Calculated properties

Calculations on tetrakis(dimethylamido)molybdenum adsorbed on OH-terminated amorphous HfO2 (6.7 OH nm⁻²) (surface cell area 1.19 nm²) with r2SCAN+rVV10 (remark: a structure isn't fully relaxed; one patch of a glass that a learned potential made) yield a shift in the slab cell's dipole moment caused by adsorption (positive end towards vacuum counted as positive) of 0.22 e Å and a ΔE_ZPE of adsorption of 0.18 eV. Calculations on Al_5/1T-PtSe2 (monolayer) with r2SCAN+rVV10 (remark: this method missed its lab check; reactions weren't searched for, so a lower one may exist) yield an energy difference E(surface bonds broken) − E(lowest intact form) of -6.34 eV. With r2SCAN+rVV10, we obtain for wurtzite AlN in which Hf replaces 8.33% of the cations and C replaces 8.33% of the anions (no applied stress, one SQS realization with cell contents Al44Hf4C4N44) a mean in-plane Born effective charge of Al (plane normal to c) of 2.57 e, an average cc component of the Born effective charge tensor of Al of 2.69 e, a mean in-plane Born effective charge of Hf (plane normal to c) of 3.47 e, an average cc component of the Born effective charge tensor of Hf of 4.89 e, a mean in-plane Born effective charge of N (plane normal to c) of -2.66 e and an average cc component of the Born effective charge tensor of N of -2.83 e. With transition-state theory on r2SCAN+rVV10, we obtain for trichloro(cyclopentadienyl)hafnium adsorbed on hydroxylated monoclinic ZrO2(-111) with 4.5 bridging OH nm⁻² (surface cell area 1.33 nm²) (remark: not checked against measurements; includes a rearrangement of the surface) an Ea(molecular desorption, 250 °C) in the Arrhenius rate law of 2.84 eV, a log10 of the prefactor of molecular desorption in s⁻¹ at 250 °C of 19.0, a log10 of the molecular desorption rate constant in s⁻¹ at 150 °C of -14.9, a log10 of the molecular desorption rate constant in s⁻¹ at 250 °C of -8.4, a log10 of the molecular desorption rate constant in s⁻¹ at 350 °C of -4.0 and a log10 of the molecular desorption rate constant in s⁻¹ at 450 °C of -0.9. Calculations on gaseous ZnMe(OPh) with PBE0-D3(BJ) yield a d(Zn-C), centre to ligand of 1.901 Å, a d(Zn-O), centre to ligand of 1.783 Å, an intrinsic atomic orbital (IAO) charge of the central Zn atom of 1.28 e and a net Bader charge on the Zn center of 1.01 e. Calculations on B_Si+H near the a-SiO2/a-InGaZnO4 interface (model 2) (at a depth of 3.0 Å in amorphous SiO2 from interface 1) with HSE06 (remark: one site in one model; includes a wider rearrangement of the stack; not checked against measurements) yield an Eb(H) referenced to H interstitial 5.0 Å inside a-SiO2, bound > 0, EF = midgap of a-InGaZnO4 of 1.87 eV and a hydrogen binding energy with respect to interstitial H 5.0 Å into amorphous SiO2 (positive = bound), Fermi level at the conduction-band minimum of amorphous InGaZnO4 of 1.87 eV. With r2SCAN, we obtain for an O atom (bonded to 4 In; 3.50 Å from the defect) at an O vacancy holding one H (charge -1; as H on metal; the missing O was bonded to 2 In and 1 Ga; nearest metals In at 1.8 Å, In at 2.2 Å, Ga at 2.9 Å, Ga at 3.2 Å and Ga at 3.2 Å) in amorphous In-Ga-O with In:Ga = 2:1 (remark: such values missed their lab check; a learned potential made the glass; it may ionize in a larger cell; metals trap two of the electrons, and in HSE06 such forms are almost never as stable as charge +1; the sign means little, as η is near 1) a ¹⁷O QCC (C_Q) of -1.45 MHz and an asymmetry ηQ of the quadrupole coupling tensor of 0.90. Calculations on an In atom (with a share of the trapped electrons; neighbours O at 2.12, 2.16, 2.18 and 2.46 Å; nearest metal Ga at 2.67 Å; 1.44 Å from the defect) at an O vacancy (charge 0; the missing O was bonded to 1 In, 2 Ga and 1 Zn; nearest metals In at 1.4 Å, Ga at 1.8 Å, Zn at 2.5 Å, Ga at 2.5 Å and Ga at 3.5 Å) in amorphous In-Ga-Zn oxide (In:Ga:Zn = 1:2:1) with HSE06 on r2SCAN geometries (remark: such values missed their lab check, which had only other elements; a learned potential made the glass) yield a ¹¹⁵In NQCC (C_Q) of 319 MHz and an asymmetry ηQ of the quadrupole coupling tensor of 0.72. With transition-state theory on r2SCAN+rVV10, we obtain for the reaction TiCl4 → TiCl4* (between the inhibitors) at a full inhibitor layer of butanethiol (bound by BuSH → C4H9S* + ½ H2; 5.7 per nm²), less one molecule per cell, on Ru(0001) (clean surface) (lateral cell area 1.57 nm², under 10 Pa of gas) (remark: not checked against measurements; each molecule is taken to wait as the bound ion; from a constrained structure, not a true saddle; the inhibitors move aside, over an unknown barrier; the top may be a constrained point on the way into the layer; with estimated vibrations) a lg(k_rev/s⁻¹), T = 250 °C of -5.2 and a log10 of the reactive uptake coefficient at 250 °C of -2.5. Calculations on the reactant complex of the gas-phase protolysis SiH3N(CH3)2 + HCl → SiH2ClN(CH3)2 + H2 (singlet) with PBE0-D3(BJ)//ωB97X-D3(BJ) (remark: not checked against measurements) yield a 298 K enthalpy referenced to the isolated reactants of -38.5 kJ/mol. Calculations on dissociative electron ionisation of an isolated CHF2Br molecule into CHFBr⁺, atomic fluorine and 2 outgoing electrons with PBE0-D3(BJ)//ωB97X-D3(BJ) yield a thermodynamic threshold (T = 0 K) of 13.28 eV. Calculations on an O atom (bonded to 1 In and 3 Zn; 3.84 Å from the defect) at interstitial H (charge +1; as a hydroxyl; nearest metals Ga at 2.4 Å, In at 2.6 Å, In at 2.6 Å, Zn at 2.7 Å and Zn at 2.9 Å) in amorphous indium gallium zinc oxide with an atomic ratio of In:Ga:Zn = 1:3:6 with HSE06 on r2SCAN geometries (remark: such values missed their lab check; a learned potential made the glass) yield a ¹⁷O QCC (C_Q) of 1.54 MHz. With LAK on r2SCAN geometries, we obtain for an H atom (of a hydroxyl; nearest O at 1.019 and 1.54 Å; its O has Zn at 2.03 Å (which has 4 O), In at 2.16 Å (5 O), In at 2.41 Å (6 O)) at interstitial H (charge +1; as a hydroxyl; nearest metals Zn at 2.4 Å, Zn at 2.4 Å, In at 2.7 Å, In at 2.8 Å and In at 2.8 Å) in amorphous In-Ga-Zn oxide (In:Ga:Zn = 2:1:3) (remark: such values missed their lab check, which had only other elements; a learned potential made the glass) a ²H QCC (C_Q) of 0.147 MHz and an asymmetry ηQ of the quadrupole coupling tensor of 0.08. Calculations on an O vacancy in amorphous In-Ga-Zn oxide (In:Ga:Zn = 1:1:2) with HISS + transition-state theory with r2SCAN prefactors (remark: a learned potential made the glass; not checked against measurements) yield a sample-to-sample σ of the diffusion activation energy Ea(D), charge +2, temperature range 100–400 °C of 0.27 eV. Calculations on one HF molecule in compacted SiO2 glass (lowest-energy site in one cell, centered 2.82 Å from the nearest atom of the pristine glass, shortest contact H–O 1.80 Å) with rev-vdW-DF2 on r2SCAN+rVV10 geometries (remark: not checked against measurements; the glass is a bond-switching model) yield a solution energy (relative to the free gas, negative if bound) of -0.45 eV. Calculations on an O atom (bonded to 4 In; to 3 In without the defect; 2.54 Å from the defect) at an O vacancy holding two H (charge 0; as two H on metals; the missing O was bonded to 3 In and 1 Zn; nearest metals In at 2.1 Å, In at 2.2 Å, Zn at 2.3 Å, In at 3.1 Å and In at 3.2 Å) in amorphous indium gallium zinc oxide with an atomic ratio of In:Ga:Zn = 10:1:1 with r2SCAN (remark: not checked against measurements; a learned potential made the glass; with the core hole its sign may differ) yield an initial-state O 1s core-level shift (CLS) from the mean O binding energy in the defect-free film of -0.07 eV and a ΔEB(O 1s, initial state) with respect to the same site in the defect-free cell of -0.06 eV.